Formula	Space group	Case	Theory	Result
Ti2TaMo2	R-3m, #166	-	PBEsol	volume 16 Å³ per atom
TaRh	Pmma, #51	(001) face, 4.8 Å thin film	r2SCAN	work function 4.8 eV
AuCu3In	Imma, #74	-	PBEsol	density of states within about 0.2 eV of the Fermi level 0.288 states/eV per atom
TiMoC	R3m, #160	-	PBEsol	density of states within about 0.4 eV of the Fermi level 0.732 states/eV per atom